Bi₂InSbTe₆ in Pm by MACE-MPA-0+D3(BJ) (machine-learned potential) => Voigt–Reuss–Hill shear modulus 15.35 GPa, modulus of elasticity (Hill average) 40.23 GPa, Voigt-Reuss-Hill Poisson ratio ν_VRH 0.310
LiCuAl₁₀O₁₆ in P2/m by MACE-MPA-0 (machine-learned potential) => Voigt–Reuss–Hill shear modulus 103.0 GPa, modulus of elasticity (Hill average) 264.7 GPa, maximum zone-centre phonon frequency ω_max of the modelled cell 779.7 cm⁻¹, ΔE_mix vs. Pmna LiAl₅O₈ and Pmna CuAl₅O₈ -0.896 meV atom⁻¹
ordered In₀.₄Ga₀.₆As in C2 by GGA-PBEsol => Voigt–Reuss–Hill shear modulus 33.61 GPa, modulus of elasticity (Hill average) 84.74 GPa, Voigt-Reuss-Hill Poisson ratio ν_VRH 0.261, theoretical Vickers hardness (H_v, empirical model) 5.076 GPa, longitudinal wave speed c_L in a polycrystal 4.357 km s⁻¹, transverse wave speed c_T in a polycrystalline solid 2.480 km s⁻¹
ordered Hf₀.₅Zr₀.₅N in C2/m by PET-OMAD-S (machine-learned potential) => Voigt–Reuss–Hill shear modulus 142.4 GPa, modulus of elasticity (Hill average) 359.9 GPa, Voigt-Reuss-Hill Poisson ratio ν_VRH 0.263
ZrTiSi2 in Pmn21 by PET-MAD-S 1.6 (machine-learned potential) => Voigt–Reuss–Hill shear modulus 90.69 GPa, modulus of elasticity (Hill average) 221.3 GPa, Voigt-Reuss-Hill Poisson ratio ν_VRH 0.220, longitudinal wave speed c_L in a polycrystal 7.122 km s⁻¹, transverse wave speed c_T in a polycrystalline solid 4.266 km s⁻¹, Debye temperature from elastic constants 554.6 K
Y4S5O in P21212 by MACE-MPA-0 (machine-learned potential) => Voigt–Reuss–Hill shear modulus 22.53 GPa, modulus of elasticity (Hill average) 61.14 GPa, maximum zone-centre phonon frequency ω_max of the modelled cell 400.6 cm⁻¹, ΔE_mix vs. Pbcn Y₂O₃ and Pbcn Y₂S₃ 36.99 meV atom⁻¹
Co₂Cu in C2/m by MEAM (force field) => Voigt–Reuss–Hill shear modulus 69.58 GPa, modulus of elasticity (Hill average) 183.9 GPa, Voigt-Reuss-Hill Poisson ratio ν_VRH 0.322, longitudinal wave speed c_L in a polycrystal 5.502 km s⁻¹, transverse wave speed c_T in a polycrystalline solid 2.820 km s⁻¹, Debye temperature from elastic constants 416.9 K
NiCuAl in Imm2 by PET-OMat-S (machine-learned potential) => Voigt–Reuss–Hill shear modulus 43.66 GPa, modulus of elasticity (Hill average) 119.3 GPa, Voigt-Reuss-Hill Poisson ratio ν_VRH 0.366, longitudinal wave speed c_L in a polycrystal 5.493 km s⁻¹, transverse wave speed c_T in a polycrystalline solid 2.526 km s⁻¹, Debye temperature from elastic constants 369.4 K
GeSi5 in C2/m by r²SCAN => Voigt–Reuss–Hill shear modulus 66.77 GPa, modulus of elasticity (Hill average) 161.6 GPa, Voigt-Reuss-Hill Poisson ratio ν_VRH 0.210, theoretical Vickers hardness (H_v, empirical model) 10.08 GPa, longitudinal wave speed c_L in a polycrystal 7.964 km s⁻¹, transverse wave speed c_T in a polycrystalline solid 4.824 km s⁻¹
ordered Si₀.₃₇₅Ge₀.₆₂₅ in P4̄3m by GFN1-xTB (tight binding) => Voigt–Reuss–Hill shear modulus 37.32 GPa, modulus of elasticity (Hill average) 95.84 GPa, ΔE_mix vs. Fd3̄m Si and Fd3̄m Ge -46.22 meV atom⁻¹, Voigt-Reuss-Hill Poisson ratio ν_VRH 0.284, theoretical Vickers hardness (H_v, empirical model) 5.636 GPa, longitudinal wave speed c_L in a polycrystal 5.585 km s⁻¹
CaGa₂GeTe in P6₃mc by PET-MAD-S 1.6 (machine-learned potential) => Voigt–Reuss–Hill shear modulus 28.69 GPa, modulus of elasticity (Hill average) 71.32 GPa, C11 92.09 GPa, C12 26.25 GPa, C13 25.36 GPa, C33 79.21 GPa
CsNbO₃ (cesium metaniobate) in Pm3̄m by GGA-PBEsol => Voigt–Reuss–Hill shear modulus 118.4 GPa, modulus of elasticity (Hill average) 291.6 GPa, C11 353.3 GPa, C12 94.48 GPa, C44 111.6 GPa, Voigt-Reuss-Hill Poisson ratio ν_VRH 0.231
ordered Mg₀.₅Zn₀.₅O in P4̄m2 by WC => Voigt–Reuss–Hill shear modulus 36.62 GPa, modulus of elasticity (Hill average) 100.5 GPa, C11 205.8 GPa, C12 73.47 GPa, C13 121.3 GPa, C33 142.8 GPa
MgAg3 in Imm2 by EAM (force field) (remark: doubtful: it relaxed to a cell whose proportions differ from the given one's by over 8%) => Voigt–Reuss–Hill shear modulus 22.80 GPa, modulus of elasticity (Hill average) 62.88 GPa, maximum zone-centre phonon frequency ω_max of the modelled cell 285.9 cm⁻¹, ΔE_mix vs. P63/mmc Mg and P63/mmc Ag 90.63 meV atom⁻¹, Voigt-Reuss-Hill Poisson ratio ν_VRH 0.379, longitudinal wave speed c_L in a polycrystal 3.843 km s⁻¹
Hf₃W₃Mo₂N₈ in Pm by PET-OMat-S (machine-learned potential) => Voigt–Reuss–Hill shear modulus 191.3 GPa, modulus of elasticity (Hill average) 478.1 GPa, maximum zone-centre phonon frequency ω_max of the modelled cell 614.4 cm⁻¹, ΔE_mix vs. Pmn21 W₃MoN₄ and Pmn21 Hf₃MoN₄ -84.79 meV atom⁻¹, Voigt-Reuss-Hill Poisson ratio ν_VRH 0.250, longitudinal wave speed c_L in a polycrystal 6.552 km s⁻¹
Pd4Te3S5 in R3 by PET-OMat-S (machine-learned potential) => Voigt–Reuss–Hill shear modulus 18.92 GPa, modulus of elasticity (Hill average) 52.61 GPa, maximum zone-centre phonon frequency ω_max of the modelled cell 272.5 cm⁻¹
InGa3P2As2 in Pm by GGA-PBEsol => Voigt–Reuss–Hill shear modulus 41.08 GPa, modulus of elasticity (Hill average) 103.5 GPa, ΔE_mix vs. Pmn21 In₂PAs and Pmn21 Ga₂PAs 12.36 meV atom⁻¹, Voigt-Reuss-Hill Poisson ratio ν_VRH 0.260, theoretical Vickers hardness (H_v, empirical model) 6.204 GPa, longitudinal wave speed c_L in a polycrystal 5.074 km s⁻¹
In4NP2As in R3m by PET-OMat-S (machine-learned potential) => Voigt–Reuss–Hill shear modulus 29.02 GPa, modulus of elasticity (Hill average) 75.18 GPa, C11 99.98 GPa, C12 40.65 GPa, C13 36.20 GPa, C33 127.5 GPa
W4Se5Te3 in P3m1 by MACE-MPA-0+D3(BJ) (machine-learned potential) => Voigt–Reuss–Hill shear modulus 32.01 GPa, modulus of elasticity (Hill average) 80.92 GPa, C11 151.1 GPa, C12 30.11 GPa, C13 22.78 GPa, C33 82.76 GPa
AuCuSn₈ in C222 by PET-OMat-S (machine-learned potential) => Voigt–Reuss–Hill shear modulus 10.60 GPa, modulus of elasticity (Hill average) 29.59 GPa
CoCu in C2/m by MEAM (force field) => Voigt–Reuss–Hill shear modulus 70.37 GPa, modulus of elasticity (Hill average) 185.8 GPa, Voigt-Reuss-Hill Poisson ratio ν_VRH 0.320, longitudinal wave speed c_L in a polycrystal 5.515 km s⁻¹, transverse wave speed c_T in a polycrystalline solid 2.838 km s⁻¹, Debye temperature from elastic constants 417.5 K
PtAuIn₄ in R3̄m by MACE-MPA-0 (machine-learned potential) => Voigt–Reuss–Hill shear modulus 22.58 GPa, modulus of elasticity (Hill average) 60.74 GPa, C11 97.01 GPa, C12 50.75 GPa, C13 47.46 GPa, C33 102.5 GPa
MgZnGe₂O₆ in R3 by rigid-ion Morse (force field) => Voigt–Reuss–Hill shear modulus 89.67 GPa, modulus of elasticity (Hill average) 232.3 GPa, C11 383.4 GPa, C12 147.9 GPa, C13 88.79 GPa, C33 309.1 GPa
HfTa₂NbC₄ in C2/m by PET-OMat-S (machine-learned potential) => Voigt–Reuss–Hill shear modulus 181.7 GPa, modulus of elasticity (Hill average) 449.4 GPa, Voigt-Reuss-Hill Poisson ratio ν_VRH 0.237, longitudinal wave speed c_L in a polycrystal 6.563 km s⁻¹, transverse wave speed c_T in a polycrystalline solid 3.855 km s⁻¹, Debye temperature from elastic constants 562.5 K